Calculated properties

crystal, space group, functional, remark, energy of mixing from Cu2MnSbS4 and Ag2MnSbS4 in the I-42m structure [meV/atom]
CuAgMnSbS4, I-4, PBEsol, doubtful: the cell and its end members may not have kept one structure, -4.623